{"formula": "Ag₃Cu", "sg": "P6̄m2", "case": "platinum incorporated on the copper sublattice (Pt_{Cu}), 1 in 9", "xc": "r²SCAN", "remark": "doubtful", "ΔE_sub [eV]": -0.78}
{"formula": "YCo₂SiP", "sg": "I4mm", "case": "carbon incorporated on the phosphorus sublattice (C_{P}), 1 in 5", "xc": "HSE", "remark": "doubtful: it includes the strain energy of another functional's geometry", "ΔE_sub [eV]": 3.33}
{"formula": "YGe₂NbO₈", "sg": "I4̄m2", "case": "iron incorporated on the germanium sublattice (Fe_{Ge}) (site 1 of 2), 1 in 6", "xc": "GGA-PBEsol", "ΔE_sub [eV]": 2.29}
{"formula": "skutterudite RhAs₃", "case": "iron incorporated on the rhodium sublattice (Fe_{Rh}), 1 in 8", "xc": "rVV10", "ΔE_sub [eV]": 0.98}
{"formula": "SbBO₃", "case": "titanium incorporated on the antimony sublattice (Ti_{Sb}) in a sheet, 1 in 6", "xc": "DFT-LDA", "remark": "doubtful: it includes the strain energy of another functional's geometry", "ΔE_sub [eV]": -3.08}
{"formula": "Pu₂O₂S", "sg": "P3̄m1", "case": "phosphorus incorporated on the sulfur sublattice (P_{S}), 1 in 6", "xc": "BEEF-vdW", "remark": "doubtful: it includes the strain energy of another functional's geometry", "ΔE_sub [eV]": 1.61}
{"formula": "CdCN₂", "sg": "R3̄m", "case": "tin incorporated on the cadmium sublattice (Sn_{Cd}), 1 in 8", "xc": "r²SCAN", "ΔE_sub [eV]": 1.23}
{"formula": "Hf₂Si", "sg": "I4/mcm", "case": "ruthenium incorporated on the hafnium sublattice (Ru_{Hf}), 1 in 16", "xc": "r²SCAN", "ΔE_sub [eV]": 0.96}
{"formula": "NbW₃Se₈", "sg": "Pmm2", "case": "arsenic incorporated on the selenium sublattice (As_{Se}) (site 2 of 4), 1 in 16", "xc": "SG4", "remark": "doubtful: it includes the strain energy of another functional's geometry", "ΔE_sub [eV]": 1.56}
{"formula": "HgZnSeTe", "sg": "P-4m2", "case": "Au substituting for Zn (next to 4 Se), 1 in 8", "xc": "vdW-DF2", "remark": "doubtful: it includes the strain energy of another functional's geometry", "ΔE_sub [eV]": 1.82}
{"formula": "Nb₃Te₄", "sg": "P6₃/m", "case": "bromine incorporated on the tellurium sublattice (Br_{Te}) (6-fold site), 1 in 16", "xc": "PET-OMAD-S (machine-learned potential)", "ΔE_sub [eV]": 0.45}
{"formula": "Ca₂PtAu", "sg": "Amm2", "case": "copper incorporated on the platinum sublattice (Cu_{Pt}), 1 in 6", "xc": "SevenNet-0 (machine-learned potential)", "ΔE_sub [eV]": 1.29}
{"formula": "B2 YAl", "case": "tantalum incorporated on the yttrium sublattice (Ta_{Y}), 1 in 16", "xc": "SCAN", "remark": "doubtful: it includes the strain energy of another functional's geometry", "ΔE_sub [eV]": 2.26}
{"formula": "MgVI4", "sg": "R-3m", "case": "Ba substituting for Mg, 1 in 4", "xc": "mBEEF", "remark": "doubtful: it includes the strain energy of another functional's geometry", "ΔE_sub [eV]": -1.40}
{"formula": "CuAlTe₂", "sg": "I4̄2d", "case": "tantalum incorporated on the aluminum sublattice (Ta_{Al}), 1 in 8", "xc": "DFT-LDA", "remark": "doubtful: it includes the strain energy of another functional's geometry", "ΔE_sub [eV]": 3.02}
{"formula": "CuSiO₃", "sg": "Pmma", "case": "phosphorus incorporated on the oxygen sublattice (P_{O}) (2-fold site), 1 in 18", "xc": "rVV10", "remark": "not the ground state", "ΔE_sub [eV]": 5.14}